Computed values

Calculations on interstitial C near the interface of Al2O3 on 4H-SiC(0001) (0.5 Å into the amorphous Al2O3 from interface 2, the C face, (000-1), of 4H-SiC against Al2O3, bonded to 1 C + 3 Si at charge +2, bonded to 2 Al + 1 C + 1 Si at charge -4, Fermi level at the VBM of 4H-SiC, against graphite) with DFT (r2SCAN) (remark: one site in one model; includes a wider rearrangement of the stack; involves a charge that breaks a bond of the interface's own; not converged with the cell's size; not checked against measurements) yield a ΔEf, charge state -1 of 3.28 eV, a ΔEf, charge state -2 of 3.81 eV and a ΔEf, charge state -3 of 6.19 eV. With DD-PBE0 on HSE06 geometries, we obtain for strontium on the hafnium site complexed with silicon on the hafnium site in monoclinic hafnia (charge -1, spin 1/2, about C1 symmetry, nucleus: Hf with 7 O at 2.05 to 2.23 Å, 2.16 Å from the atom with the most spin) (remark: this charge is never the stable one; the isotropic part lacks core polarization) an A_iso(¹⁷⁷Hf) of -9.42 MHz and a ¹⁷⁷Hf dipolar HFC A_dip (A∥ = A_iso + 2A_dip) of -0.48 MHz. With DFT (r2SCAN), we obtain for an O atom (bonded to 2 In, 1 Ga and 2 Zn; 3.29 Å from the defect) at an O vacancy with one H 3.1 Å away (charge -1; as H on metal; the missing O was bonded to 2 Ga and 1 Zn; the metals nearest to the vacant site are In at 1.8 Å, Zn at 2.1 Å, Ga at 2.7 Å, In at 3.0 Å and Ga at 3.1 Å) in amorphous In-Ga-Zn oxide (In:Ga:Zn = 1:1:2) (remark: not checked against measurements; a learned potential made the glass; it may ionize in a larger cell; metals trap two of the electrons, and in HSE06 such forms are almost never as stable as charge +1; without the cell's charged background, about 0.2 eV higher per unit of positive charge; with the core hole its sign may differ) an initial-state contribution to the O 1s binding energy shift from the average over O atoms in the defect-free film of -0.59 eV and an initial-state ΔBE(O 1s) vs. the same atom without the defect of -0.58 eV. With hybrid DFT (HSE06), we obtain for V_Si near the polar-face nitrided SiO2–4H-SiC interface (0.6 Å into the 4H-SiC from interface 1, the Si face, (0001), of 4H-SiC against nitrided SiO2, at a site bonded to 3 C + 1 N, Fermi level at the VBM of 4H-SiC, against Si) (remark: one site in one model; the defect moves or rebonds away from this site; not checked against measurements) a ΔEf, charge state +2 of 4.40 eV, a ΔEf, charge state +1 of 5.75 eV and a ΔEf, charge state 0 of 7.58 eV.